At the PBEsol level, Li4C4Bi (R-3m) shows a shear modulus of elasticity of 32 GPa and a Young's modulus (Y) of 84 GPa.
At the r²SCAN+rVV10 level, the (010) P4S6 surface (P21/c) shows an ionization potential of 6.02 eV.
At the r²SCAN+U level, RbTlVO3 (P21/m) shows a volumetric mass density of 5.33 g cm⁻³ and an energy relative to competing phases of 85 meV atom⁻¹.
At the r2SCAN level, AgNiCoO4 (P2/m) shows a shear modulus of elasticity of 37 GPa and a Young's modulus (Y) of 98 GPa.